{"formula": "Ru(0001), with a quarter layer of O in hcp hollows (2×2)", "case": "intact adsorbed CH3, coverage 0.99 per nm²", "xc": "r²SCAN on r²SCAN+rVV10 geometries", "Φ_(surface+adsorbate) [eV]": 4.88}